Simulation summary

LDA predicts that ordered Ga<sub>0.625</sub>Al<sub>0.375</sub>Te<sub>0.375</sub>Se<sub>0.625</sub> in No. 156 (at 1 GPa) (remark: doubtful: the gap is so narrow that the bands may be inverted) has an electron effective mass m* of 0.36 m0.